[GGA-PBEsol] CScTeY [P63mc, #186], at the lattice parameters of YScCSe: N(E) within ~0.2 eV of E_F = 0.213 states/eV per atom, G_Hill = 78.73 GPa, E_VRH = 200.9 GPa, elastic stiffness coefficient c11 = 218.6 GPa, elastic stiffness coefficient c12 = 92.10 GPa, elastic stiffness coefficient c13 = 120.4 GPa
[GGA-PBEsol] MgCN2 [I-42d]: lowest zone-center optical phonon frequency (negative if imaginary) = 78.32 cm^-1, average high-frequency dielectric constant = 2.864, orientationally averaged refractive index in the long-wavelength limit = 1.692, birefringence (n_e − n_o) = 0.339
[r²SCAN] Co3Fe5 [I4/mmm, #139]: aggregate shear-wave velocity V_S = 3.805 km s⁻¹, Debye temperature from elastic constants = 559.3 K
[HSE] Ga2Se7Si2 [C2/m, #12]: electron effective mass m* = 0.42 m₀
[HSE12s] ordered Mg0.25Hg0.25Zn0.5Te0.25Se0.75 [Cc, #9] (remark: doubtful: it includes the strain energy of another functional's geometry): relative energy vs. the Cm ordering with 67% heteroatomic pairs = -1.425 meV/atom
[rev-vdW-DF2] RbLiSe [P4/nmm], +2.4% uniaxial strain along [100]: strain energy per atom = 1.748 meV/atom, uniaxial stress σ (positive in tension) = 0.870 GPa
[GGA-PBEsol] GaPdSc [P-62m, #189]: mean atomic volume = 16.8 Å³/atom
[WC] Ni5Pd [P4/mmm, #123], ISPIN = 1: N(E) within ~0.2 eV of E_F = 2.716 states/eV per atom